First-principles data

| Formula | System | Theory | Remark | BE(Sb 3d5/2) relative to E_vac of the surface prior to adsorption (single-line experimental calibration) [eV] |
|---|---|---|---|---|
| OH-terminated α-cristobalite SiO2(101) bearing 4.9 single Si–OH groups per square nanometer | Sb atom (in C6H18BiClSbSi2; bonded to 2 Si and Bi) of the adsorbed product of the step O-BiCl2* + Sb(SiMe3)3 → O-BiCl(Sb(SiMe3)2)* + SiMe3Cl (earlier: BiCl3 binds at O-H and loses Cl as HCl), at a coverage of 0.61/nm² | HSE06 ΔSCF on r²SCAN+rVV10 geometries | its lab check passed, but had no case like this; its calibration, in a metal, may not carry over; the product may have lower forms; less sure, as electrons probably drifted into a level that the hole pulls down | 533.21 |